When CaRuIrSi₂ (I4̄m2) is calculated with PET-OMat-S (machine-learned potential) (remark: without LO-TO splitting), the highest zone-center phonon is 392 cm⁻¹.

We ran PET-OMAD-S (machine-learned potential) on CuAl₄ (R3̄m) (remark: without LO-TO splitting) and found that its highest zone-center phonon is 301 cm⁻¹.

When HfZrSbAs (P-6m2) is calculated with PBEsol (remark: without LO-TO splitting), the highest zone-center phonon is 261 cm⁻¹.

When ScZr2In3 (Cmmm) is calculated with PET-OMat-S (machine-learned potential) (remark: without LO-TO splitting), the highest zone-center phonon is 206 cm⁻¹.

When SrW2O6 (C2/m) is calculated with LDA (remark: without LO-TO splitting), the highest zone-center phonon is 784 cm⁻¹.

When La₃Rh₂PtSn₃ (P6̄2m) is calculated with PBEsol (remark: without LO-TO splitting), the highest zone-center phonon is 175 cm⁻¹.

We ran MACE-MPA-0 (machine-learned potential) on CoPtSi₂ (P2₁) (remark: without LO-TO splitting) and found that its highest zone-center phonon is 341 cm⁻¹.

We ran PBEsol on BaNiSn2 (R-3m) (remark: without LO-TO splitting) and found that its highest zone-center phonon is 186 cm⁻¹.

We ran PBEsol on Hf₆FeNi (I4/mmm) (remark: without LO-TO splitting) and found that its highest zone-center phonon is 158 cm⁻¹.

We ran PBEsol on Bi₂InO₄F (C2/m) (remark: without LO-TO splitting) and found that its highest zone-center phonon is 499 cm⁻¹.

When Hf2Ti2C3N (R-3m) is calculated with MACE-MPA-0 (machine-learned potential) (remark: without LO-TO splitting), the highest zone-center phonon is 682 cm⁻¹.

When Sr5Ga2 (C2/c) is calculated with PET-OMAD-S (machine-learned potential) (remark: without LO-TO splitting), the highest zone-center phonon is 130 cm⁻¹.

We ran PET-OMat-S (machine-learned potential) on TiNbMoCo (Imm2) (remark: without LO-TO splitting) and found that its highest zone-center phonon is 267 cm⁻¹.

We ran PET-OMAD-S (machine-learned potential) on Mg2YAu (Cmcm) (remark: without LO-TO splitting) and found that its highest zone-center phonon is 253 cm⁻¹.

We ran MACE-MPA-0 (machine-learned potential) on ScHfZnIn (P4mm) (remark: without LO-TO splitting) and found that its highest zone-center phonon is 189 cm⁻¹.

We ran MACE-MPA-0 (machine-learned potential) on Sc₄Pt₂AuAg (R3̄m) (remark: without LO-TO splitting) and found that its highest zone-center phonon is 191 cm⁻¹.

We ran SevenNet-0 (machine-learned potential) on Sr5SnSe6 (C2/m) (remark: without LO-TO splitting) and found that its highest zone-center phonon is 143 cm⁻¹.

When Pd₂CuIn₄ (R3̄m) is calculated with PBEsol (remark: without LO-TO splitting), the highest zone-center phonon is 214 cm⁻¹.

We ran PBEsol on Y₂IrSi₂ (C2/m) (remark: without LO-TO splitting) and found that its highest zone-center phonon is 375 cm⁻¹.

We ran PBEsol on BaMnWO6 (P312) (remark: without LO-TO splitting) and found that its highest zone-center phonon is 782 cm⁻¹.

We ran PBEsol on CoOsF₆ (R3̄) (remark: without LO-TO splitting) and found that its highest zone-center phonon is 577 cm⁻¹.

When In₂AlAs₃ (P3̄m1) is calculated with MACE-MPA-0 (machine-learned potential) (remark: without LO-TO splitting), the highest zone-center phonon is 192 cm⁻¹.

When CoCrP₂ (Pmc2₁) is calculated with MACE-MPA-0 (machine-learned potential) (remark: without LO-TO splitting), the highest zone-center phonon is 373 cm⁻¹.

We ran PET-OMat-S (machine-learned potential) on Mn₃Fe₄Co₂Ni (Pmmm) (remark: without LO-TO splitting) and found that its highest zone-center phonon is 254 cm⁻¹.

When Sc₆FeSe₂ (P6̄2m) is calculated with PET-OMat-S (machine-learned potential) (remark: without LO-TO splitting), the highest zone-center phonon is 252 cm⁻¹.

We ran r²SCAN on La₄Y₄Sc (I4/mmm) (remark: without LO-TO splitting) and found that its highest zone-center phonon is 150 cm⁻¹.

When TiVSi₄ (C2/m) is calculated with PBEsol (remark: without LO-TO splitting), the highest zone-center phonon is 467 cm⁻¹.

When Y6AlSb2 (P-62m) is calculated with PBEsol (remark: without LO-TO splitting), the highest zone-center phonon is 285 cm⁻¹.

When Zr3In (P63/mmc) is calculated with MACE-MPA-0 (machine-learned potential) (remark: without LO-TO splitting), the highest zone-center phonon is 141 cm⁻¹.

When BaZn₂Al₅ (Immm) is calculated with PBEsol (remark: without LO-TO splitting), the highest zone-center phonon is 357 cm⁻¹.

We ran PET-MAD-S 1.6+D3(BJ) (machine-learned potential) on Mg₂Cd₃Se₂Te₃ (Imm2) (remark: without LO-TO splitting) and found that its highest zone-center phonon is 303 cm⁻¹.

We ran PET-OMAD-S (machine-learned potential) on Mg₂YIn₃ (Cmmm) (remark: without LO-TO splitting) and found that its highest zone-center phonon is 213 cm⁻¹.